MgCuAl (Imma) by DFT-r2SCAN => energy of the cheapest swap of two unlike atoms 0.22 eV
Y4ZnSi3 (Pmm2), interstitial H by DFT-r2SCAN => binding energy of one added H atom 0.79 eV, volume that one added H atom takes up -0.3 Å³, change of the cell's net moment with one H atom added 0.05 μB